Simulation summary

r²SCAN run on La2Rh4ZnGa3 [P-4m2], Li substituting for Zn, 1 in 4 finished: substitution energy = 0.38 eV
GGA-PBEsol run on BiRaO2I [C2/c], F_O, 1 in every 12 substituted finished: substitution energy = 0.00 eV
MACE-MPA-0 (machine-learned potential) run on Ta4SrO11 [P6322], Cd_Ta (site 2 of 2), 1 in every 8 substituted finished: substitution energy = 10.52 eV
r²SCAN run on YPt3P [Pm], S substituting for P, 1 in 6 finished: substitution energy = 1.33 eV
GGA-PBEsol run on ZnAs2 (zinc diarsenide) [P21/c], Au_Zn (site 1 of 2), 1 in every 16 substituted finished: substitution energy = 0.81 eV
MACE-MPA-0 (machine-learned potential) run on Sn2TaZrS8 [P2/m], Sb_Sn (site 2 of 2), 1 in every 4 substituted (remark: doubtful: it includes the strain energy of another functional's geometry) finished: substitution energy = 0.89 eV
r²SCAN run on Pt8Mn [I4/mmm], Co_Pt (next to 1 Mn and 11 Pt), 1 in every 24 substituted finished: substitution energy = -0.15 eV
r²SCAN run on Y8ZnAl2 [P-1], La substituting for Y (next to 2 Al, 10 Y and 1 Zn), 1 in 24 finished: substitution energy = 0.08 eV
MACE-MPA-0 (machine-learned potential) run on HgCd3S2Te2 [R3m], P_Te (next to 1 Cd and 3 Hg), 1 in every 8 substituted finished: substitution energy = 0.71 eV
r²SCAN run on AlCo3Sc2 [R-3m], Cd_Al, 1 in every 4 substituted (remark: doubtful: the cells may be in different spin or electronic states, so their differences needn't come from the stated change) finished: substitution energy = -0.92 eV
rev-vdW-DF2 run on Cu5Ni5Sc2 [Pmmm], Ti_Sc (next to 10 Cu and 8 Ni), 1 in every 4 substituted (remark: doubtful: it includes the strain energy of another functional's geometry) finished: substitution energy = 1.52 eV
r²SCAN+rVV10 run on chalcopyrite CdSnP2 [I-42d], Pd substituting for Sn, 1 in 8 finished: substitution energy = 1.64 eV
SOGGA run on Al3Ga4As7 [Imm2], Si_As (site 4 of 7), 1 in every 14 substituted (remark: doubtful: it includes the strain energy of another functional's geometry) finished: substitution energy = 1.37 eV
GGA-PBEsol run on AuLa2 [Pnma], Cu_Au, 1 in every 8 substituted finished: substitution energy = 1.43 eV
GGA-PBEsol run on Ga6AuCa [P4/mmm], Cu_Au, 1 in every 4 substituted finished: substitution energy = 0.35 eV
mBEEF run on In6N4PAs [P3m1], O_N (site 3 of 4), 1 in every 12 substituted (remark: doubtful: it includes the strain energy of another functional's geometry) finished: substitution energy = -2.59 eV
r²SCAN run on Ti2WMoSe8 [Imm2], As substituting for Se (site 3 of 4), 1 in 16 (remark: doubtful: it includes the strain energy of another functional's geometry) finished: substitution energy = 1.96 eV
r²SCAN+rVV10 run on Ga3Co2Sr [Cmcm], Fe_Co, 1 in every 8 substituted (remark: doubtful: it includes the strain energy of another functional's geometry) finished: substitution energy = -0.54 eV
GGA-PBEsol run on Y5Ge3C [P63/mcm], Si substituting for Ge, 1 in 12 finished: substitution energy = 0.36 eV
GGA-PBEsol run on Sr2LiSiO4F [P21/m], Zn_Li, 1 in every 4 substituted finished: substitution energy = 4.30 eV
r²SCAN+SOC run on Nb4O5 [P42/nmc], Cu substituting for Nb, 1 in 16 (remark: doubtful: it includes the strain energy of another functional's geometry) finished: substitution energy = 3.51 eV
r²SCAN+SOC run on Ti4N5 [I4/m], vanadium dopant on a titanium site, 1 in every 16 substituted (remark: doubtful: it includes the strain energy of another functional's geometry) finished: substitution energy = 1.45 eV
HSE run on ZnMgSr [P-6m2], Cu_Zn, 1 in every 12 substituted (remark: doubtful) finished: substitution energy = 0.35 eV
r²SCAN run on GaHf3N2 [P63/mmc], C_N, 1 in every 16 substituted finished: substitution energy = 1.30 eV